DFT results

formula & space group & case & theory & remark & result \\
\hline
Pd$_{6}$AuAg & P4/mmm & platinum atom occupying a palladium lattice site (Pt$_{Pd}$) (next to 4 Ag and 8 Pd), 1 out of 24 & HSE06 hybrid DFT & - & DOS near E$_{F}$ (about ±0.4 eV) 0.730 states/eV per atom \\
majindeite (Mg$_{2}$Mo$_{3}$O$_{8}$) & - & cadmium atom occupying a magnesium lattice site (Cd$_{Mg}$) (6-fold site), 1 out of 4 & GGA-PBEsol & doubtful: a label or description may not fit the structure that was computed & DOS near E$_{F}$ (about ±0.4 eV) 0.091 states/eV per atom \\
RuNbO4 & P-421m & F substituting for O (next to 1 Nb and 2 Ru), 1 in 16 & r2SCAN+D3(BJ)-ATM & - & DOS near E$_{F}$ (about ±0.4 eV) 0.334 states/eV per atom \\
Sr2IrAuIn4 & Pm & - & GGA-PBEsol & - & DOS near E$_{F}$ (about ±0.4 eV) 0.472 states/eV per atom \\
YZn$_{2}$Al$_{2}$ & I4/mmm & - & GGA-PBEsol & - & DOS near E$_{F}$ (about ±0.4 eV) 0.278 states/eV per atom; isotropic shear modulus μ (Hill approximation) 55.71 GPa; aggregate Young's modulus Y (VRH) 138.4 GPa; elastic modulus C$_{11}$ 149.8 GPa; elastic modulus C$_{12}$ 46.74 GPa; elastic modulus C$_{13}$ 67.11 GPa \\
La$_{2}$Ni$_{4}$AuSb$_{3}$ & P$\bar{4}$m2 & neutral lanthanum vacancy (V$_{La}$), supercell of 30 atoms & vdW-DF2 & - & DOS near E$_{F}$ (about ±0.4 eV) 0.640 states/eV per atom \\
Mg$_{15}$Rh$_{3}$CuHg$_{2}$ & C2/m & - & DFT-LDA & - & DOS near E$_{F}$ (about ±0.4 eV) 0.426 states/eV per atom \\
Ca$_{4}$In$_{2}$O & I4$_{1}$/amd & magnesium atom occupying a calcium lattice site (Mg$_{Ca}$) (13-fold site), 1 out of 16 & r2SCAN meta-GGA & - & DOS near E$_{F}$ (about ±0.4 eV) 0.271 states/eV per atom \\
Sn2S3Te & P1 & neutral S vacancy (site 2 of 6), 24-atom cell & HSE06+D3(BJ) & - & DOS near E$_{F}$ (about ±0.4 eV) 0.094 states/eV per atom \\
Pt$_{4}$AuZn$_{3}$ & Fmmm & - & GGA-PBEsol & doubtful: it relaxed to a cell whose proportions differ from the given one's by over 8% & DOS near E$_{F}$ (about ±0.4 eV) 0.333 states/eV per atom \\
Ti$_{5}$Ge$_{3}$ & Fmmm & neutral interstitial hydrogen atom (H$_{i}$), supercell of 32 atoms & r2SCAN+D3(BJ)-ATM & - & DOS near E$_{F}$ (about ±0.4 eV) 0.923 states/eV per atom \\
W$_{2}$MoVS$_{8}$ & Imm2 & arsenic atom occupying a sulfur lattice site (As$_{S}$) (site 3 of 4), 1 out of 16 & r2SCAN-L & - & DOS near E$_{F}$ (about ±0.4 eV) 0.445 states/eV per atom \\
La$_{2}$ScGe$_{2}$ & P4/mbm & - & r2SCAN meta-GGA & - & DOS near E$_{F}$ (about ±0.4 eV) 0.749 states/eV per atom \\
Y$_{3}$Ag$_{2}$Al$_{7}$ & C2/m & zinc atom occupying an aluminum lattice site (Zn$_{Al}$) (6-fold site), 1 out of 21 & DFT-LDA & - & DOS near E$_{F}$ (about ±0.4 eV) 0.398 states/eV per atom \\
PdNi$_{2}$InSb & P3m1 & neutral nickel antisite on the palladium site (Ni$_{Pd}$), supercell of 30 atoms & HSE06 hybrid DFT & - & DOS near E$_{F}$ (about ±0.4 eV) 0.380 states/eV per atom \\
VNbO$_{4}$ & Cm & neutral vanadium vacancy (Vac$_{V}$) (5-fold site), supercell of 36 atoms & r2SCAN meta-GGA & - & DOS near E$_{F}$ (about ±0.4 eV) 0.102 states/eV per atom; spin polarization near the Fermi level 78.93 %; cell spin magnetic moment 7 Bohr magnetons; maximum local spin moment 1.512 Bohr magnetons \\